Calculated properties

Pd3Ni3Zn2N2 (P4mm) | r²SCAN | electronic density of states near the Fermi level (within about 0.2 eV): 0.552 states/eV per atom
delafossite PdCrO<sub>2</sub> | r²SCAN (remark: not the ground state; doubtful) | electronic density of states near the Fermi level (within about 0.2 eV): 0.137 states/eV per atom | spin polarisation near the Fermi level: -14.07 %
LuNbSe<sub>4</sub> (No. 187), biaxially strained by +1% in the (0001) plane | PBE+D3(BJ) | lattice strain perpendicular to the (0001) planes: -0.715 %
NbW<sub>2</sub>MoSi<sub>8</sub> (No. 10) | r²SCAN | ΔE<sub>f</sub>: -0.37 eV atom⁻¹
Ta<sub>2</sub>Nb<sub>4</sub>C<sub>3</sub> (No. 164), -1.5% uniaxial strain parallel to [1-100] | PBE | a-axis length: 3.101 Å | unit cell dimension c: 14.98 Å | crystal density: 10.14 g cm⁻³ | mean nearest-neighbor separation: 2.179 Å | minimum first-shell distance around Ta: 2.178 Å | distance from Ta to its farthest first-shell neighbor: 2.196 Å
ordered Sn<sub>0.1</sub>Ge<sub>0.2</sub>Si<sub>0.7</sub> (No. 160) | PET-MAD-S 1.6 (machine-learned potential) | lowest zone-center optical phonon frequency (negative if imaginary): 49.30 1/cm
Fe3SO6 (R3), at 5 GPa | r²SCAN | atomic volume: 11.1 Å³ per atom
ordered Cd<sub>0.5</sub>Zn<sub>0.5</sub>Te (No. 115), -0.5% uniaxial strain parallel to [100] | bond-order (force field) | atomic volume: 30.6 Å³ per atom